Calculated properties

Q: What does MS1 give for CrSr2BaF8 (P-1, #2) (remark: doubtful)?
A: The electron effective mass is 1.37 electron masses.